Computed values

When Ne at an interstitial site (Ne_i) in MnFeCo6 (No. 38) is calculated with r2SCAN, the partial atomic volume of a single added Ne atom is 19.6 Å3 and the change in total magnetization of the cell upon insertion of one Ne atom is 0.14 μ_B.